Simulation summary

Within r2SCAN+rVV10, the removal of one surface atom as MoBr4(g) on Br-adsorbed Mo(211) (θ = 8.3 Br/nm², initially adsorbate-free surface) (surface area of 0.97 nm² per cell) (remark: not checked against measurements; an upper bound; r2SCAN+rVV10's magnetism here may be an artefact) is found to have a removal energy (at the easiest site found, with any ligands taken from the surface) of 8.56 eV.
Within LAK on r2SCAN geometries, a Ga atom (bonded to 4 O; 3.27 Å from the defect) at interstitial H (charge -1; as H on metal; nearest metals Zn at 1.6 Å, Ga at 1.7 Å, Zn at 3.0 Å, Ga at 3.2 Å and In at 3.3 Å) in amorphous InGaZnO4 (cooled at 3 K/ps) (remark: such values missed their lab check; a learned potential made the glass; usually not the lowest form at this charge) is found to have a quadrupole coupling C_Q of ⁷¹Ga of 28.5 MHz.
Within PBEsol ΔSCF on r2SCAN+rVV10 geometries, a surface Ru atom (bonded to 9 Ru, and to Cl of the adsorbate; 1.2 Å below the adsorbate-free surface's top heavy atom) beside intact adsorbed WOCl4 on Ru(0001)-(2×2) with 0.25 ML of O in hcp sites (coverage 0.99 × 10¹⁴ cm⁻²) (remark: its lab check passed, but had no case like this; at best metastable, as a reacted form is lower) is found to have a core-level Ru 3d5/2 binding energy (from the Fermi level, calibrated to one measured line) of 279.69 eV and a core-level Ru 3d5/2 binding-energy shift (relative to the substrate's own line) of -0.30 eV.
interstitial O near the a-HfO2/a-In2O3 interface (interface 1, 0.0 Å into a-HfO2, bonds to 1 Hf + 2 O (q = +2) and to 2 Hf + 1 In (q = -2)) was studied in TASK (remark: one site in one model; the same calculation in HSE06 missed its lab check), where its transition level above valence band of amorphous In2O3 (+1/0) equals 0.35 eV and its transition level above valence band of amorphous In2O3 (0/-2) equals 1.03 eV.